Calculated properties

When KClF6 (R-3, No. 148) (+2.25% uniaxial strain along [11-20]) is calculated with DFT (r2SCAN), the ε_s is 11.7.